NiCl2 + PH3 → Ni(PH2)Cl + HCl (gas-phase protonolysis) by ωB97M-V//ωB97X-D3(BJ) (remark: this method missed its lab check on activation energies; the saddle lies below the separated products) => Δ‡H at 298 K (triplet PES, referenced to separated reactants) 78.6 kJ mol⁻¹
AlH(CH3)Cl + H2 → AlH2Cl + CH4 (gas-phase protonolysis) by CCSD(T)//ωB97X-D3(BJ) (remark: the same calculation in ωB97M-V missed its lab check on activation energies) => enthalpic barrier at 298 K from infinitely separated reactants along the singlet reaction path 129.6 kJ mol⁻¹
gas-phase ligand exchange between Sn(CH3)4 and Si2H6 to form SnH(CH3)3 and CH3SiH2SiH3 by PW6B95-D3(BJ)//ωB97X-D3(BJ) (remark: not checked against measurements) => enthalpic barrier at 298 K from infinitely separated reactants along the singlet reaction path 231.5 kJ mol⁻¹
gas-phase ligand exchange between IrCl(CO)3 and Al(C2H5)3 to form Ir(C2H5)(CO)3 and Al(C2H5)2Cl by ωB97M-V//ωB97X-D3(BJ) (remark: not checked against measurements) => enthalpic barrier at 298 K from infinitely separated reactants along the singlet reaction path -47.0 kJ mol⁻¹
VCl4 + (CH3)2NNH2 → V(CH3N(CH3)NH)Cl3 + HCl (protonolysis, gas phase) by ωB97M-V//ωB97X-D3(BJ) (remark: this method missed its lab check on activation energies) => 298 K activation enthalpy for the doublet channel measured from the separated-reactant asymptote -22.3 kJ mol⁻¹
gas-phase oxidative addition Ir(hfac)(CO)2 + HCl → IrH(hfac)Cl(CO)2, hfac: hexafluoroacetylacetonate by PW6B95-D3(BJ)//ωB97X-D3(BJ) (remark: the same calculation in ωB97M-V missed its lab check on activation energies) => enthalpic barrier at 298 K from infinitely separated reactants along the singlet reaction path 82.8 kJ mol⁻¹
gas-phase protonolysis of (MeCp)Rh(chd) by HCOOH, giving Rh(HCOO)(chd) and MeCpH, MeCpH: 1-methylcyclopentadiene, chd: 1,3-cyclohexadiene by PW6B95-D3(BJ)//ωB97X-D3(BJ) (remark: the same calculation in ωB97M-V missed its lab check on activation energies) => enthalpic barrier at 298 K from infinitely separated reactants along the singlet reaction path 114.9 kJ mol⁻¹
the gas-phase protolysis Nb(CH3)3Cl2 + N2H4 → Nb(NH2NH)(CH3)3Cl + HCl by CCSD(T)//ωB97X-D3(BJ) (remark: the same calculation in ωB97M-V missed its lab check on activation energies; a lower saddle may exist; a far lower saddle may exist; its basis overbinds saddles with such heavy atoms, so the barrier is probably too low) => enthalpic barrier at 298 K from infinitely separated reactants along the singlet reaction path 26.4 kJ mol⁻¹
vapor-phase SiHCl insertion into a bond of RhH(CO)4 producing Rh(SiH2Cl)(CO)4 by PW6B95-D3(BJ)//ωB97X-D3(BJ) (remark: the same calculation in ωB97M-V missed its lab check on activation energies) => enthalpic barrier at 298 K from infinitely separated reactants along the singlet reaction path -31.0 kJ mol⁻¹
gas-phase ligand exchange between RuOF4 and TiCl4 to form RuOClF3 and TiCl3F by ωB97M-V//ωB97X-D3(BJ) (remark: not checked against measurements) => enthalpic barrier at 298 K from infinitely separated reactants along the singlet reaction path 10.3 kJ mol⁻¹
gas-phase ligand exchange TiCpCl3 + SiH3N(CH3)2 → Ti(N(CH3)2)CpCl2 + SiH3Cl by ωB97M-V//ωB97X-D3(BJ) (remark: not checked against measurements) => enthalpic barrier at 298 K from infinitely separated reactants along the singlet reaction path 53.3 kJ mol⁻¹
gas-phase ligand exchange between WO(CH3)F3 and Al(CH3)3 to form WO(CH3)2F2 and Al(CH3)2F by PBE0-D3(BJ)//ωB97X-D3(BJ) (ωB97X-V for some structures) (remark: not checked against measurements) => enthalpic barrier at 298 K from infinitely separated reactants along the singlet reaction path -50.0 kJ mol⁻¹